First-principles data

K2Nb4O11 (P-1)
functional: DFT-r2SCAN
volume: 12.5 Å^3/atom

CoNi₆Ga (P6̄m2, #187)
functional: DFT-PBEsol
volume: 10.7 Å^3/atom

AgGa₂ZrO₆ (P2/m, #10)
functional: DFT-r2SCAN
volume: 15.4 Å^3/atom

RhVS4 (C2/m)
functional: r2SCAN+rVV10
volume: 19.9 Å^3/atom